Calculations on Si<sub>3</sub>H<sub>8</sub>* → SiH<sub>3</sub>SiH<sub>2</sub>SiH<sub>2</sub>* + H* on tetragonal MoSi<sub>2</sub>(112), Si-terminated, 2.4 (CH<sub>3</sub>)<sub>3</sub>CN nm⁻² precoverage (1.65 nm² cell) with rev-vdW-DF2 yield a TS Si···H distance (bond cleavage) of 1.64 Å, a magnitude of the imaginary vibrational wavenumber at the saddle point, slab kept rigid of 206 1/cm, a net Bader charge of the adsorbate at the transition state of -0.28 e and a ZPE correction to E<sub>a</sub>,fwd of -0.06 eV. With r²SCAN, we obtain for the 11 O atoms (those within 4 Å of the defect) at an O vacancy (charge 0; the missing O was bonded to 1 In, 1 Ga and 1 Zn; nearest metals Ga at 1.6 Å, Zn at 1.6 Å, In at 1.9 Å, Ga at 3.5 Å and Ga at 3.6 Å) in amorphous phase of InGaZnO<sub>4</sub> (3 K/ps quench) (remark: not checked against measurements; a learned potential made the glass) a mean initial-state ΔE<sub>B</sub>(O 1s) relative to the same atoms with no defect of -0.03 eV. Calculations on a Si atom (bonded to 3 H and N, and to 2 O of the surface) of intact adsorbed trisilylamine on surface-hydroxylated m-ZrO<sub>2</sub>(-111) (4.5 OH_br/nm²) (coverage 0.75 per nm²) with PBEsol ΔSCF on r2SCAN+rVV10 geometries (remark: not checked against measurements) yield a Si 2p3/2 core-level shift (CLS) referenced to Si coordinated by 3 H and N in gas-phase SiH<sub>3</sub>(NSi<sub>2</sub>H<sub>6</sub>) of -1.66 eV. Calculations on F substituting for Te in zinc-blende CdTe (charge -1, atom: F with 2 Cd at 2.21 to 2.22 Å, part of the defect) with PBEsol ΔSCF on r2SCAN geometries (remark: such values missed their lab check, which had only other elements) yield a F 1s core-level shift with respect to F_Te in the +1 charge state of -0.65 eV. Calculations on C substituting for La in A-La<sub>2</sub>O<sub>3</sub> (net spin 3 μB at charge +4 and 2 μB at charge +3, in a metastable form at charge +3) with DD-r2SCAN (remark: it has rearranged away from the named sites; the same atoms are lower as another defect; the spin is unsure) yield a configuration-coordinate difference ΔQ between the q = +4 and q = +3 equilibrium geometries of 3.72 amu^½ Å and a ΔR<sub>max</sub> between charge states +4 and +3 of 0.20 Å. Calculations on an In atom (neighbours O at 2.03, 2.08, 2.10 and 2.12 Å; nearest metal In at 3.22 Å; 2.25 Å from the defect) at an O vacancy (charge +2; the missing O was bonded to 4 In; nearest metals In at 2.2 Å, In at 2.4 Å, In at 2.7 Å, In at 2.8 Å and In at 3.5 Å) in a-In–Ga–Zn–O with cation ratio In:Ga:Zn = 10:1:1 with r²SCAN (remark: not checked against measurements; a learned potential made the glass; without the cell's charged background, about 0.2 eV higher per unit of positive charge; with the core hole its sign may differ) yield an In 1s XPS binding energy shift (initial-state approximation) referenced to the mean of all In sites in the defect-free film of 0.76 eV and an In 1s binding energy shift in the initial-state approximation, relative to the same atom without the defect of 0.78 eV. With ωB97X-D3(BJ), we obtain for the proton-transfer transition state of the gas-phase ligand exchange NbBr<sub>5</sub> + CH<sub>3</sub>CH(CH<sub>3</sub>)OH → Nb(CH<sub>3</sub>CH(CH<sub>3</sub>)O)Br<sub>4</sub> + HBr (singlet path) a length of the forming H–Br bond of 1.57 Å and a MBO(H···Br) for the bond being formed of 0.66. With r2SCAN with HSE06 band edges, we obtain for Mn in an interstitial position in bixbyite Y<sub>2</sub>O<sub>3</sub> (remark: a lower state may be missing; less sure for a partly filled d or f shell; an unsure finite-size correction; the host's gap may be too narrow) a (+3/+4) CTL above the VBM of 1.40 eV, a (+3/+4) CTL below the CBM of 4.26 eV, a (+2/+3) CTL above the VBM of 1.91 eV and a (+2/+3) CTL below the CBM of 3.74 eV. Calculations on an O atom (bonded to 4 In; 3.06 Å from the defect) at an O vacancy holding two H (charge +2; as one H on metal and a hydroxyl; the missing O was bonded to 3 In; nearest metals In at 2.2 Å, In at 2.3 Å, In at 2.4 Å, In at 3.2 Å and In at 3.2 Å) in amorphous In<sub>2</sub>O<sub>3</sub> with r²SCAN (remark: such values missed their lab check; a learned potential made the glass) yield an oxygen-17 quadrupolar coupling C_Q of -0.72 MHz and a quadrupole asymmetry parameter η of 0.79. With HSE06 + one-dimensional multiphonon theory, we obtain for a defect pair of an O monovacancy and H in an interstitial position in α-quartz SiO<sub>2</sub> (P3<sub>2</sub>21, trigonal) (net spin 1 μB at charge 0 and 0 μB at charge -1, in a metastable form at charge 0) (remark: one charge is never the lowest (negative U); one vibration describes it poorly; near or past the s-wave limit, so it only shows fast capture; such values missed their lab check badly, and real capture can be far faster) a σ<sub>n</sub>(T = 300 K) for direct multiphonon capture of an electron at a defect of charge 0 of 8.5e-13 cm², a σ<sub>n</sub>(T = 150 K) for direct multiphonon capture of an electron at a defect of charge 0 of 1.2e-12 cm², a σ<sub>n</sub>(T = 450 K) for direct multiphonon capture of an electron at a defect of charge 0 of 6.5e-13 cm², a nonradiative electron capture coefficient at 300 K, direct multiphonon emission, for a center initially in charge state 0 of 1.4e-05 cm³/s and a thermal activation energy of σ<sub>n</sub> near 300 K, electron capture at q = 0 of -0.02 eV. With r2SCAN with HSE06 band edges, we obtain for K on Ga's site in Ga7AlAs8 (F-43m) (an ordered alloy, on the 24g site with 4 As neighbours at a mean 2.46 Å, in the growth that favours it most, with chemical potentials relative to the elements of -1.08 eV for K and -0.71 eV for Ga) (remark: not converged with the cell's size; not checked against measurements) a defect formation energy ΔH<sub>D</sub>,q (q = -1, E<sub>F</sub> = E<sub>V</sub>) of 4.34 eV, a defect formation energy ΔH<sub>D</sub>,q (q = -2, E<sub>F</sub> = E<sub>V</sub>) of 5.22 eV and a defect formation energy at mid-gap of 3.60 eV. Calculations on a C atom (bonded to H, 2 C and Ru; one of 5 alike) of intact adsorbed (2,4-dimethylpentadienyl)(ethylcyclopentadienyl)ruthenium on HfO<sub>2</sub>(-111) (monoclinic, hydroxylated, 2.3 terminal OH nm⁻² + 2.3 bridging OH nm⁻²) (coverage 0.76 per nm²) with r2SCAN ΔSCF on r2SCAN+rVV10 geometries (remark: not checked against measurements) yield a core-level C 1s binding-energy shift (relative to C bonded to H, 2 C and Ru in gaseous Ru(EtCp)(dmpd), a mean over 5 such atoms) of 0.00 eV, an initial-state part of the C 1s shift (relative to C bonded to H, 2 C and Ru in gaseous Ru(EtCp)(dmpd), a mean over 5 such atoms) of 0.76 eV and a final-state (screening) part of the C 1s shift (relative to C bonded to H, 2 C and Ru in gaseous Ru(EtCp)(dmpd), a mean over 5 such atoms) of -0.76 eV. With r2SCAN+rVV10, we obtain for an adsorbed Mn monomer at a type-B step (triangular microfacet) on Zn(0001) (remark: this method missed its lab check on barriers; the adatom is metastable, as it's lower once it enters or rearranges the surface; it may sink or react before it hops) an activation energy for adatom hopping along the foot of the step of 0.244 eV. Calculations on the gas-phase dissociative electron attachment e⁻ + Zr(tBu)(OMe)3 → Zr(OMe)3⁻ + tBu with PBE0-D3(BJ)//ωB97X-D3(BJ) (remark: not checked against measurements) yield a reaction threshold energy from thermochemistry at 0 K of 2.25 eV. Calculations on the reaction SiHCl3* → SiHCl2* + Cl* on Co/Si-terminated CoSi(100) precovered with 20.5 Co per nm² (1.17 nm² cell) with harmonic transition-state theory on r2SCAN+rVV10//rev-vdW-DF2 (remark: the same calculation in rev-vdW-DF2 missed its lab check on clean surfaces' barriers; the energy of spin polarization is rev-vdW-DF2's; the slab's lower magnetic state isn't used; further bonds break past the saddle) yield a log10 of the fraction of gas-phase collisions with the surface that lead to reaction at 300 °C of 0.0. With optB88-vdW//rev-vdW-DF2, we obtain for W(CH<sub>3</sub>)<sub>6</sub>(g) + 3 CH<sub>3</sub>CH<sub>2</sub>OH(g) → W(s) + 3 CH<sub>3</sub>CHO(g) + 6 CH<sub>4</sub>(g) (remark: this method missed its lab check, putting depositions too far uphill) a ΔE<sub>elec</sub> of reaction of -4.48 eV, a Gibbs free energy change at 200 °C for gaseous reactants and products each at 1 bar of -8.05 eV, a Gibbs free energy change at 300 °C for gaseous reactants and products each at 1 bar of -8.71 eV and a Gibbs free energy change at 400 °C for gaseous reactants and products each at 1 bar of -9.36 eV. Calculations on the gas-phase silylation Pt(MeCp)(CH3)3 + SiHCl3 → Pt(SiCl3)(MeCp)(CH3)2 + CH4 with ωB97M-V//ωB97X-D3(BJ) (remark: not checked against measurements; part of the path wasn't followed, so the barrier may be higher) yield a singlet TS enthalpy relative to isolated reactants (T = 298 K) of 129.8 kJ/mol. With PBEsol on HSE06 geometries, we obtain for a defect pair of N substituting for P and a P monovacancy in zinc-blende GaP (charge 0, spin 1/2, about C1 symmetry, nucleus: Ga with 4 P at 2.36 to 2.37 Å, 3.93 Å from the atom with the most spin) (remark: this charge is never the stable one) a spin density integrated over the atom's Voronoi cell of 0.019 electrons. With r²SCAN, we obtain for a defect pair of N substituting for O and H in an interstitial position in hexagonal GeO<sub>2</sub> (charge +1, C1 symmetry, atom: the defect's N, with 1 H and 2 Ge as neighbours) a largest eigenvalue of the on-site force-constant matrix (all other atoms held fixed) of 45.8 eV/Å², an on-site force constant along the intermediate principal axis (all other atoms fixed) of 27.7 eV/Å² and a self-force constant along the softest principal axis with the rest of the lattice frozen of 7.11 eV/Å². With RPBE on rescaled r2SCAN geometries, we obtain for a free-standing 1.06 nm thick (100) film of TiN (Fm-3m, cubic) (5 atomic layers, with 5.6 F atoms/nm² adsorbed in an ordered layer on the top face) (remark: not checked against measurements) a fluorine adsorption energy ΔE<sub>ads</sub> per adatom (referenced to ½ F<sub>2</sub>, negative if favorable, without zero-point correction) of -3.90 eV. With LAK ΔSCF on r2SCAN geometries, we obtain for an In atom (with a share of the trapped electrons; neighbours O at 2.09, 2.12, 2.25 and 2.30 Å; nearest metal In at 2.82 Å; 2.74 Å from the defect) at interstitial H (charge -1; as a hydroxyl; nearest metals Ga at 2.5 Å, Ga at 2.6 Å, In at 2.7 Å, In at 3.2 Å and Ga at 3.2 Å) in In-Ga-O in the amorphous phase (In:Ga at. ratio 1:2) (remark: not checked against measurements; a learned potential made the glass; metals trap two of the electrons, and in HSE06 such forms are almost never as stable as charge +1; without the cell's charged background, about 0.2 eV higher per unit of positive charge) an In 3d XPS binding energy shift vs. the mean over In atoms in the defect-free film of -0.60 eV. Calculations on a defect pair of Cl substituting for O and Hf substituting for Al in corundum (Al<sub>2</sub>O<sub>3</sub>) (charge +1, spin 1/2, about C1 symmetry) with r2SCAN on HSE06 geometries yield a total net spin on aluminum atoms of 0.05 electrons, a total net spin on chlorine atoms of 0.07 electrons, a total net spin on hafnium atoms of 0.62 electrons and a total net spin on oxygen atoms of 0.26 electrons. Calculations on the reaction Ir(cod)(Cp)* → Ir(cyclo[CCH2CH2CHCHCH2CH2CH])(Cp)* + H* on Ir(100) (cod: 1,5-cyclooctadiene) with rev-vdW-DF2 yield a TS C···H distance (bond cleavage) of 1.61 Å, a magnitude of the imaginary vibrational wavenumber at the saddle point, slab kept rigid of 945 1/cm, a net Bader charge of the adsorbate at the transition state of 0.24 e and a ZPE correction to E<sub>a</sub>,fwd of -0.18 eV. With r²SCAN, we obtain for an O atom (bonded to 2 Ga; 2.21 Å from the defect) at an O vacancy (charge +2; the missing O was bonded to 2 Ga and 1 Zn; nearest metals Zn at 2.2 Å, Ga at 2.7 Å, Ga at 3.3 Å, Ga at 3.5 Å and Zn at 3.5 Å) in Ga-Zn-O in the amorphous phase (Ga:Zn at. ratio 2:1) (remark: not checked against measurements; a learned potential made the glass; without the cell's charged background, about 0.2 eV higher per unit of positive charge; with the core hole its sign may differ) an O 1s XPS binding energy shift (initial-state approximation) referenced to the mean of all O sites in the defect-free film of -0.72 eV and an O 1s binding energy shift in the initial-state approximation, relative to the same atom without the defect of -0.06 eV. With ωB97M-V//ωB97X-D3(BJ), we obtain for gaseous Co(vtms)(CO)2(NO) (name: dicarbonyl(nitrosyl)(vinyltrimethylsilane)cobalt) (remark: not checked against measurements; the double hybrid and the other functionals disagree; spin-contaminated) an electron affinity (vertical) of 0.44 eV. With HSE06 ΔSCF on r2SCAN geometries, we obtain for an O atom (neighbours Ga at 1.87 Å (which has 4 O), In at 2.19 Å (6 O), In at 2.33 Å (6 O), In at 2.46 Å (7 O)) in In-Ga-O in the amorphous phase (In:Ga at. ratio 3:1) (defect-free, quenched sample 7) (remark: not checked against measurements; a learned potential made the glass) an O 1s XPS binding energy shift vs. the mean over O atoms in the defect-free film of 0.00 eV. With TASK, we obtain for interstitial O near the interface of amorphous HfO2 on amorphous SiO2 (4.0 Å into the amorphous SiO2 from interface 1, bonded to 2 O at charge +2, bonded to 3 Hf at charge -2) (remark: one site in one model; the defect moves or rebonds away from this site; its depth differs with its charge; the same calculation in HSE06 missed its lab check) an effective Hubbard correlation energy U of the defect at charge +1 of 0.55 eV and an effective Hubbard correlation energy U of the defect at charge 0 of 0.47 eV. With HSE, we obtain for interstitial H in amorphous In-Sb oxide (In:Sb = 5:1) (remark: a learned potential made the glass; not checked against measurements; some of its traps are shallow in r2SCAN, and may ionise in a larger cell) a σ[E(OH + 2 adjacent trapped e⁻) − E(hydride)] across sites for q = -1 of 0.32 eV. Calculations on the gas-phase silylation MoH2Cp2 + Si2Cl6 → MoH(SiCl3)Cp2 + SiHCl3 with ωB97X-D3(BJ) yield a S(TS) − S(separated reactants) at 298 K and 1 bar on the singlet spin surface of -198.5 J/(mol K) and a change in zero-point energy on going from the free reactants to the singlet transition state of 3.1 kJ/mol. Calculations on Li in an interstitial position in 2H-MoTe<sub>2</sub> with DD-RSH-CAM (remark: a lower state may be missing; a less sure level; this method missed its lab check) yield a (0/+1) CTL above the VBM of 0.90 eV and a (0/+1) CTL below the CBM of 0.24 eV. Calculations on W at the Σ9 (221)[1-10] symmetric tilt boundary in face-centred cubic Rh (substituting for Rh, 4.62 solute atoms per nm²) with LAK + Landauer transport (remark: the same calculation in r2SCAN missed its lab check on pure metals' clean boundaries; may not be converged) yield an increase in resistance-area product over the clean boundary of 0.221 fΩ m², a resistance-area product of 0.617 fΩ m², a 1 − T̄ (T̄ = mean electron transmission probability) of 58.4 % and a specific Landauer conductance (per unit area) of 0.9465 ×10¹⁵ S/m². With rev-vdW-DF2, we obtain for atomic Cl coadsorbed with 15.7 preadsorbed Zn atoms per nm² on Ru(0001) (1.02 nm² cell) a nearest surface Zn distance from adsorbate Cl of 2.52 Å.